1. IrSnTe₄ [C2]: HISS (remark: doubtful: it includes the strain energy of another functional's geometry) energy relative to the C2/m ordering 7.932 meV atom⁻¹
2. MgAl₂Se₄ [Ima2], C2 order: LDA m_e* 0.18 mₑ